PET-OMAD-S (machine-learned potential) run on Ti4IrRh (space group P4/mmm), (101) surface, 11.6 Å film finished: surface energy = 2.4 J/m²
rMS-RPBEl run on ZrNbW2N4 (space group P-6m2, No. 187), (11-20) facet, 7.3 Å film (remark: doubtful: it includes the strain energy of another functional's geometry) finished: surface energy = 1.8 J/m²
SevenNet-0 (machine-learned potential) run on GdCd2 (space group P6/mmm, No. 191), (11-20) facet, 4.9 Å film finished: surface energy = 0.6 J/m²
r²SCAN+SOC run on SrHfPt (space group P4/nmm, No. 129), (100) facet, 7.0 Å film (remark: doubtful: it includes the strain energy of another functional's geometry) finished: surface energy = 1.2 J/m²
LDA run on SrZnF4 (space group I41/a), (001) surface, 8.7 Å film (remark: doubtful: it includes the strain energy of another functional's geometry) finished: surface energy = 0.7 J/m²
HSE run on DyNiIn2 (space group Cmcm, No. 63), (001) facet, 3.7 Å film (remark: doubtful: it includes the strain energy of another functional's geometry) finished: surface energy = 1.4 J/m²
PET-OMat-S (machine-learned potential) run on RuNi2Al3 (space group P4/mmm, No. 123), (101) facet, 8.4 Å film finished: surface energy = 2.3 J/m²
PET-MAD-S 1.6 (machine-learned potential) run on CdCN2 (space group R-3m), (10-10) surface, 6.1 Å film finished: surface energy = 0.7 J/m²